Calculated properties

| Formula | Functional | Formation enthalpy from the binaries [meV atom⁻¹] |
|---|---|---|
| 10 µm of 2H-Al3GaN4, doped to 8e15 cm⁻³ | GGA-PBEsol | 4.5 |
| 2H-SiC voltage-blocking layer 8 µm thick with 3e16 cm-3 doping | GGA-PBEsol | 0.6 |